DFT results

rhombohedral Pb2CSi [R3m, #160]; WC; atomic volume 25 Å3/atom